Computed values

According to HSE06 ΔSCF on r2SCAN+rVV10 geometries, a surface Si atom (bonded to 3 O, and to C of the adsorbate; 1.7 Å below the adsorbate-free surface's top heavy atom) beside reacted C2F4 (turned into C2HF4O (with OH from the slab, on Si)) on hydroxylated α-cristobalite SiO2(101) (single silanols, 4.9 OH/nm²) (adsorbed at a surface density of 0.61 × 10¹⁴ per cm²) (remark: its lab check passed, but had no case like this; other products may be lower) has a binding energy Eb of the silicon 2p3/2 level with respect to the vacuum level of the surface without adsorbates (calibrated to one measured line) of 108.52 eV and a Si 2p3/2 binding energy shift relative to the substrate peak of -0.17 eV.
At the harmonic transition-state theory on rev-vdW-DF2 level, the reaction Ta(CH3OH)(CH3O)(NH)* → Ta(CH3O)(NH)* + CH3OH* on N-terminated ε-TaN(10-11) (remark: this method missed its lab check on barriers) shows a log10 kf(200 °C) in s⁻¹ of 7.7, a log10 kf(300 °C) in s⁻¹ of 8.8, a log10 kf(400 °C) in s⁻¹ of 9.6 and a log10(k_rev/s⁻¹) at 300 °C, per site at unit coverages of 4.4.
At the LAK + Boltzmann transport with a constant mean free path level, Ti2AlN MAX phase (r2SCAN lattice parameters and atomic positions) (remark: not checked against measurements) shows a relative resistivity change in a transverse magnetic field (orbital effect, averaged over three axes, B times mean free path of 100 T nm) of 0.95 %, a relative resistivity change in a transverse magnetic field (orbital effect, averaged over three axes, B times mean free path of 1000 T nm) of 32 %, a longitudinal orbital MR ratio [ρ(B) − ρ(0)]/ρ(0) at Bℓ = 100 T nm, three-axis mean of 0.38 % and a longitudinal orbital MR ratio [ρ(B) − ρ(0)]/ρ(0) at Bℓ = 1000 T nm, three-axis mean of 11 %.
At the LC-ωPBE-D3(BJ)/SMD//B3LYP-D4 with no outer waters level, the aqueous conversion of [Al(C2H4NO2)(OH)(H2O)3]⁺ (octahedral, singlet, ligand bound by 1 amine N and 1 carboxyl O) to [Al(C2H5NO2)(OH)2(H2O)3]⁺ (octahedral, singlet, ligand bound by 1 carboxyl O, protonated at amine N) (balanced by liquid water; ligand, in any protonation state: glycinate) (remark: not checked against measurements) shows a ΔG° at 25 °C of 27.9 kJ mol⁻¹.
At the DD-r2SCAN level, selenium on a lattice site complexed with an oxygen interstitial defect in diamond cubic Si (N↑ − N↓ equivalent to 1 μB at q = +1 and 0 μB at q = 0) (remark: such values missed their lab check) shows a FWHM at 0 K of the luminescence from electron capture by a centre of charge +1 of 0.06 eV and an emission linewidth at 0 K for hole capture by the 0 charge state of 0.06 eV.
According to DFT (PBEsol), monoclinic (P21/c) ZrO2 with La on 12.5% of the cation sites, Si on 6.25% of the cation sites and compensating vacancies on 3.12% of the O sites (stress-free, one quasi-random Zr26La4Si2O62 cell) (remark: not checked against measurements; the polar phase is strongly distorted) has an energy relative to the polar orthorhombic Pca2_1 phase of 1.3 meV per formula unit.
According to rev-vdW-DF2, an ordered monolayer of the phosphonic acid C6H7O3P (R-PO(OH)2 → RPO3H* + ½ H2, R = phenyl) on bare Cu(111) (remark: this kind of calculation missed its lab check) has a surface coverage that minimizes the energy per molecule (out of 3.64, 4.55 and 5.21) of 4.55 molecules/nm².
At the r2SCAN ΔSCF on r2SCAN+rVV10 geometries level, an Al atom (in C2H6Al; bonded to 2 C, and to 2 O of the surface) of the adsorbed product of the step O-SiMe3* + AlMe3 → O-AlMe2* + SiMe4 (earlier: SiMe3(NMe2) binds at O-H and loses NMe2 as HNMe2) on hydroxylated α-Al2O3(0001) termination with 15.3 μ-OH/nm² (adsorbed at a surface density of 0.73 × 10¹⁴ per cm²) (remark: not checked against measurements; the product may have lower forms) shows an Al 2p3/2 binding energy shift relative to Al bonded to 3 C in gas-phase trimethylaluminum of -2.10 eV, an initial-state part of the Al 2p3/2 shift (relative to Al bonded to 3 C in gaseous AlMe3) of -1.06 eV and a final-state (screening) part of the Al 2p3/2 shift (relative to Al bonded to 3 C in gaseous AlMe3) of -1.04 eV.